When a surface Cu atom (bonded to 9 Cu, and to In of the adsorbate; level with the adsorbate-free surface's top heavy atom; one of 3 alike) beside reacted InCl3 (split into ClIn (on Cu) and 2 × Cl (on Cu)) on adsorbate-free Cu (111) facet (at a coverage of 1.14/nm²) is calculated with r2SCAN ΔSCF on r2SCAN+rVV10 geometries (remark: its lab check passed, but had no case like this; other products may be lower), the Cu 2p3/2 binding energy (referenced to the Fermi level, calibrated to one measured line) is 932.89 eV, the E_B(Cu 2p3/2) − E_B(substrate Cu 2p3/2) is 0.08 eV, the initial-state contribution to the substrate-referenced copper 2p3/2 binding-energy shift is 0.05 eV and the final-state relaxation term in BE(Cu 2p3/2) − BE(substrate Cu 2p3/2) is 0.03 eV.